First-principles data

[transition-state theory on optB88-vdW//r²SCAN+rVV10] amorphous Si3N4 with 4.3 NH2 and 4.3 NH per nm², reaction N-H* + Ru(EtCp)2 → N-Ru(EtCp)* + EtCpH (Ru(EtCp)2 = bis(ethylcyclopentadienyl)ruthenium) at a full inhibitor layer of octylphosphonic acid (bound by OctPO3H2 + NH2* → PC8H18O3* + NH3; 4.3 per nm²), less one molecule per cell,, 1.16 nm² cell, gas at 10 Pa (remark: not checked against measurements; from a constrained structure, not a true saddle; its edge-sharing tetrahedra may be unusually reactive; one patch of a glass that a learned potential made; the reference layer relaxed to a lower form; the slab has a lower form; with estimated vibrations): log10 of the rate constant of the reaction from the adsorbed state in s⁻¹ (250 °C) = -52.1
[transition-state theory on rev-vdW-DF2//r²SCAN+rVV10] monoclinic HfO2(001) after amination to coverages of 3.8 nm⁻² bridging NH2 and 3.8 nm⁻² bridging OH, reaction O-H* + MoO2Cl2 → O-MoO2Cl* + HCl at a full inhibitor layer of aniline (bound by aniline + NH2* → C6H6N* + NH3; 3.8 per nm²), 1.06 nm² cell, gas at 10 Pa (remark: not checked against measurements; from a constrained structure, not a true saddle; the slab has a lower form; with estimated vibrations): log10 of the rate constant of the reaction from the adsorbed state in s⁻¹ (400 °C) = -1.3
[transition-state theory on rev-vdW-DF2//r²SCAN+rVV10] α-cristobalite SiO2(101) with 4.9 OCH3 per nm², reaction MoOCl4 → MoOCl4* (with its Mo=O added across a bond of the surface's Si, which opens), 1.63 nm² cell, gas at 10 Pa (remark: this method missed its lab check on sticking probabilities; with estimated vibrations): log10 of the rate constant of the reaction from the adsorbed state in s⁻¹ (250 °C) = -16.2
[transition-state theory on optB88-vdW//r²SCAN+rVV10] clean tungsten (110) surface, reaction Hf(NMe2)4 → Hf(NMe2)3* + NMe2* (Hf(NMe2)4 = tetrakis(dimethylamido)hafnium) at a full inhibitor layer of butylsilane (bound by SiH3(nBu) → SiC4H11* + ½ H2; 4.7 per nm²), 1.48 nm² cell, gas at 10 Pa (remark: not checked against measurements; from a constrained structure, not a true saddle; with estimated vibrations): log10 of the rate constant of the reaction from the adsorbed state in s⁻¹ (250 °C) = -50.9
[transition-state theory on rev-vdW-DF2//r²SCAN+rVV10] bare (100) face of TiN, reaction Mo(CO)6 → Mo(CO)5* + CO* at a full inhibitor layer of butylphosphonic acid (bound by BuPO3H2 → PC4H10O3* + ½ H2; 5.6 per nm²), 1.78 nm² cell, gas at 10 Pa (remark: not checked against measurements; a surface atom is drawn up, over an unknown barrier; from a constrained structure, not a true saddle; its electronic state is in doubt; with estimated vibrations): log10 of the rate constant of the reaction from the adsorbed state in s⁻¹ (250 °C) = -76.8
[transition-state theory on optB88-vdW//r²SCAN+rVV10] amorphous Al2O3 with 7.2 OH per nm², reaction O-H* + MoCl5 → O-MoCl4* + HCl at a full inhibitor layer of benzoic acid (bound by PhCOOH + OH* → C7H5O2* + H2O; 4.5 per nm²), 1.11 nm² cell, gas at 10 Pa (remark: not checked against measurements; from a constrained structure, not a true saddle; one patch of a glass that a learned potential made; the slab has a lower form; with estimated vibrations): log10 of the rate constant of the reaction from the adsorbed state in s⁻¹ (400 °C) = -25.5
[transition-state theory on optB88-vdW//r²SCAN+rVV10] clean ruthenium (0001) surface, reaction [C6H4FN]H* + Ru(EtCp)2 → [C6H4FN]Ru(EtCp)* + EtCpH (Ru(EtCp)2 = bis(ethylcyclopentadienyl)ruthenium) at a full inhibitor layer of FC6H4NH2 (bound by FC6H4NH2 → C6H5NF* + ½ H2; 2.5 per nm²), less one molecule per cell,, 1.57 nm² cell, gas at 10 Pa (remark: not checked against measurements; with estimated vibrations): log10 of the rate constant of the reaction from the adsorbed state in s⁻¹ (250 °C) = -9.7
[transition-state theory on rev-vdW-DF2//r²SCAN+rVV10] clean copper (111) surface, reaction Ru(tmm)(CO)3 → Ru(tmm)(CO)2* + CO* (Ru(tmm)(CO)3 = tricarbonyl(trimethylenemethane)ruthenium) at a full inhibitor layer of 1-octanethiol (bound by OctSH → C8H17S* + ½ H2; 6.1 per nm²), 1.48 nm² cell, gas at 10 Pa (remark: not checked against measurements; a surface atom is drawn up, over an unknown barrier; an inhibitor lifts off the surface, over an unknown barrier; from a constrained structure, not a true saddle; includes a rearrangement of the surface; the inhibitors move aside, over an unknown barrier; with estimated vibrations): log10 of the rate constant of the reaction from the adsorbed state in s⁻¹ (250 °C) = -37.7, log10 of the reaction probability per collision (250 °C) = -53.6